Calculated properties

* 2H-CuScO<sub>2</sub> in #194, +2.4% biaxial strain in the (10-10) plane: B3LYP computed E<sub>g</sub> 3.98 eV [measured: unstrained CuScO2 (phase not stated): optical gap 3.3 eV]
* SnGeS<sub>2</sub> in #8, -1.5% biaxial strain in the (001) plane: LDA computed E<sub>g</sub> 0.00 eV
* MgFeO3 in R-3, +3% biaxial strain in the (0001) plane: GGA-PBE computed E<sub>g</sub> 0.00 eV
* ZnSrPF in #129: HSE06@PBE computed E<sub>g</sub> 1.67 eV